Formula	Symmetry	Case	Functional	Distance from He to its nearest atom (in the bulk, charge 0) [Å]	Löwdin charge of He (in the bulk, charge 0) [e]	Relaxation volume (in the bulk, charge 0) [Å³]
SiC	P6$_{3}$mc	interstitial He at the C core of the basal 90° Shockley partial, 4H polytype, Burgers vector 1/3⟨1-100⟩, line along ⟨11-20⟩, glide plane (0001), core structure: glide set, with the double-period reconstruction, one defect per 12.3 Å of line	r²SCAN	2.01	0.11	3.5